an isolated pair of neutral V and Y atoms (lowest electronic state found, spin-unrestricted) was studied in scalar-relativistic CCSD(T) (remark: unlike r2SCAN's), where its number of excess majority-spin electrons at a distance of 0.45 Å equals 2, its number of excess majority-spin electrons at a distance of 1.2 Å equals 2, its number of excess majority-spin electrons at a distance of 1.3 Å equals 2, its number of excess majority-spin electrons at a distance of 1.4 Å equals 2, its number of excess majority-spin electrons at a distance of 1.5 Å equals 2 and its number of excess majority-spin electrons at a distance of 1.6 Å equals 2.
the aqueous equilibrium [SiF2(OH)3]⁻ ⇌ [SiO2F2]²⁻ + H2O + H⁺ was studied in PBE0-D3(BJ)/SMD//B3LYP-D4 with no outer waters and a literature proton hydration energy (remark: the same calculation in ωB97M-V/SMD missed its lab check; the method's mean absolute error on like measurements is 4.1 log units), where its acidity constant pK_a at 25 °C equals 25.8.
hexagonal Al5Co2 (P6_3/mmc) was studied in r²SCAN+rVV10//rev-vdW-DF2, where its ΔHf(298 K), harmonic approximation equals -0.406 eV/atom.
A surface O atom (bonded to H and 3 La, and to Hf of the adsorbate; donating an H bond to N; 0.1 Å below the adsorbate-free surface's top heavy atom) beside the adsorbed product of the step O-H* + Hf(NMe2)4 → O-Hf(NMe2)3* + HNMe2 on hydroxylated hexagonal La2O3(0001) surface at a coverage of 10.0 OH nm⁻² (adsorbate coverage of 0.83 per nm²) was studied in HSE06 ΔSCF on r²SCAN+rVV10 geometries (remark: its lab check passed, but had no case like this; one of several forms of this termination; the surface is metastable, as it has a lower form; the substrate's O line converged slowly; the product may have lower forms; a little less sure, as it converged slowly), where its EB(O 1s) − EB(substrate O 1s) equals 2.16 eV.
Within r²SCAN+rVV10, tetragonal (P42/nmc) HfO2 with Ce on 18.8% of the cation sites (stress-free, one quasi-random Hf26Ce6O64 cell) (remark: this method missed its lab check; the tetragonal cell is distorted, and is tetragonal only on average) is found to have an energy difference from the polar Pca2_1 phase, E − E(Pca2_1) of 16.7 meV per formula unit.
Within GGA-PBEsol, Sc at an Al site of the [1-10] Σ3 (112) symmetric tilt grain boundary in ordered L1_2 Al3Sc (boundary-plane supercell of 1.64 nm² containing one antisite atom) (remark: not checked against measurements; the cut leaves faces that lie above the crystal's plain ones) is found to have an E_seg(free surface) − E_seg(interface) per antisite atom in the Rice-Wang model, with E_seg negative if bound and the most stable site on either fracture surface of -0.06 eV.
An O atom (bonded to 2 In, 1 Ga and 1 Zn; 3.39 Å from the defect) at an O vacancy holding one H (charge -1; as H on metal; the missing O was bonded to 1 In, 1 Ga and 2 Zn; nearest metals Ga at 1.5 Å, In at 1.9 Å, Zn at 2.2 Å, In at 3.0 Å and In at 3.6 Å) in amorphous In-Ga-Zn-O (In:Ga:Zn = 2:1:2) was studied in r2SCAN meta-GGA (remark: such values missed their lab check; a learned potential made the glass; metals trap two of the electrons, and in HSE06 such forms are almost never as stable as charge +1), where its C_Q(¹⁷O) equals -1.59 MHz and its EFG asymmetry parameter η equals 0.83.
Within harmonic transition-state theory on RPBE//rev-vdW-DF2, Rh(211): Si2* → 2 Si* (remark: an adsorbate's atoms are at most weakly bonded to each other; the barrier may be too low, as DFT didn't follow the whole path) is found to have a log10(kf/s⁻¹) at 200 °C of 6.8, a log10(kf/s⁻¹) at 300 °C of 7.9 and a log10(kf/s⁻¹) at 400 °C of 8.6.
An O atom (bonded to 2 In and 2 Zn; 3.61 Å from the defect) at an O vacancy holding two H (charge +2; as one H on metal and a hydroxyl; the missing O was bonded to 2 Ga and 2 Zn; nearest metals Ga at 1.8 Å, Ga at 1.9 Å, Zn at 2.6 Å, Zn at 3.4 Å and Zn at 3.6 Å) in a-InGaZnO4 (low density, 5.24 g/cc) was studied in LAK on r²SCAN geometries (remark: such values missed their lab check; a learned potential made the glass; includes a lasting rearrangement of the glass), where its C_Q(¹⁷O) equals -2.87 MHz.
A Ga atom (bonded to 4 O and 1 H; to 5 O without the defect; 1.94 Å from the defect) at an O vacancy holding one H (charge +1; as H on metal; the missing O was bonded to 2 Ga and 1 Zn; nearest metals Ga at 1.9 Å, Ga at 2.0 Å, Ga at 3.2 Å, Ga at 3.3 Å and Zn at 3.5 Å) in amorphous Ga-Zn-O with Ga:Zn = 5:1 was studied in HSE06 on r²SCAN geometries (remark: such values missed their lab check; a learned potential made the glass), where its ⁷¹Ga quadrupole coupling constant (C_Q) equals -23.6 MHz.
H atom transfer from adsorbed AlH2 to the Al-terminated Al3Ti(110) surface, leaving AlH* was studied in r²SCAN+rVV10//rev-vdW-DF2 (remark: the same calculation in rev-vdW-DF2 missed its lab check), where its ETS − EIS, with the adsorbed reactant as initial state equals 0.34 eV.
The reaction SiH4(g) → SiH3* + H* (dissociative adsorption) at the two atoms of one dimer (bare Ge and bare Ge) on otherwise Cl-covered Ge(001) with a (2×1) reconstruction (2.56 nm² slab cell) was studied in transition-state theory on rev-vdW-DF2//r²SCAN+rVV10 (remark: r2SCAN+rVV10 missed its lab check on barriers), where its log10(rate/s⁻¹) per free site from the gas at 1 Torr, 300 °C equals 1.0, its log10(rate/s⁻¹) per free site from the gas at 1 Torr, 400 °C equals 1.3 and its log10(rate/s⁻¹) per free site from the gas at 1 Torr, 500 °C equals 1.6.
Within HSE06 on r²SCAN+rVV10 geometries, AlN in the flat-layer P6_3/mmc-type hexagonal structure (planarity imposed), with Mg on 33.3% and Ta on 16.7% of cation sites (stress-free, Al24Mg16Ta8N48 SQS supercell, one configuration) (remark: this method missed its lab check) is found to have a computed bandgap (counting any defect levels) of 2.30 eV.
Within ωB97M-V//ωB97X-D3(BJ), the gas-phase ion-pair formation e⁻ + GeH2MeCl → GeH2Cl⁻ + CH3⁺ + e⁻ (remark: not checked against measurements) is found to have a thermochemical reaction threshold ΔE(0 K) of 10.77 eV.
Within PBE0-D3(BJ)//ωB97X-D3(BJ), the gas-phase electron-impact dissociative ionization e + SiFBrI2 → SiFI2⁺ + Br + 2e (remark: not checked against measurements) is found to have a thermochemical reaction threshold ΔE(0 K) of 11.37 eV.
CH3C(N)(O)N* on Cu(111) was studied in RPBE//rev-vdW-DF2 (remark: the same calculation in rev-vdW-DF2 missed its lab check), where its formation energy relative to CH4(g), NH3(g), H2O(g) and H2(g) equals 7.85 eV.